First-principles data

At the r2SCAN + T-matrix level, Hf$_{\mathrm{Ga}}$ in GaP (defect charge of +1) (remark: not checked against measurements; the defect's scattering is probably a little low; a weak resonance can come from the cell's size) shows a ν$_{res}$ for phonon scattering of 2.0 THz.
At the CCSD(T)//ωB97X-D3(BJ) level, the gas-phase EI fragmentation pathway TiOI2 + e⁻ → TiI2 + O⁺ + 2e⁻ (remark: not checked against measurements; a large triples correction) shows an E$_{th}$ (thermochemical, 0 K) of 20.29 eV.
According to r2SCAN with semicore states, an O atom (bonded to 2 In, 1 Ga and 1 Zn at 1.87 to 2.27 Å) in amorphous 3:2:1 indium-gallium-zinc oxide (defect-free quenched configuration #2) (remark: such values missed their lab check; a learned potential made the glass) has a nuclear quadrupole coupling constant C_Q of ¹⁷O of -1.57 MHz.
At the r2SCAN+rVV10//rev-vdW-DF2 level, adsorbed cyclic C(CHCH$_3$)CHCHCHCH on the CoAl(110) surface exposing both Al and Co (remark: the same calculation in rev-vdW-DF2 missed its lab check on binding energies; the slab's lower magnetic state isn't used) shows an adsorption free energy in the harmonic approximation at 200 °C and 10 Pa of -1.40 eV, an adsorption free energy in the harmonic approximation at 300 °C and 10 Pa of -1.11 eV and an adsorption free energy in the harmonic approximation at 400 °C and 10 Pa of -0.82 eV.
According to GGA-PBEsol, interstitial hydrogen at the (103)/[010] symmetric tilt boundary in MoSi$_2$ (C11b structure) (A = 0.99 nm² per solute) (remark: not checked against measurements) has a Rice-Wang ΔW$_{sep}$ per solute, most favorable free-surface site on either side of the fracture (< 0 embrittling) of -1.32 eV.
According to RPBE//rev-vdW-DF2, CO$_2$* decomposition into CO* and O* on ruthenium (0001) precovered with 5.9 CO nm⁻² (lateral cell area: 1.02 nm²) has a reverse barrier referenced to the products adsorbed separately of 1.56 eV and an E$_{TS}$(covered) − E$_{TS}$(clean), both relative to the gas phase of 0.36 eV.
According to optB88-vdW//rev-vdW-DF2, Ni adlayer on the Si-terminated NiSi$_2$(111) surface (lateral cell area: 1.15 nm²) (remark: not checked against measurements) has an E$_f$ per adsorbate at 0.9 nm⁻² (average, referenced to bulk Ni) of -0.23 eV and an E$_f$ per adsorbate at 2.6 nm⁻² (average, referenced to bulk Ni) of -0.24 eV.
At the rev-vdW-DF2 level, (2,4-dimethylpentadienyl)(ethylcyclopentadienyl)ruthenium adsorbed on bare Cu(111) (molecular adsorbate, areal density 0.67 nm⁻²) (remark: the same calculation in r2SCAN+rVV10 missed its lab check) shows a binding energy to the surface (negative if bound) of -0.88 eV.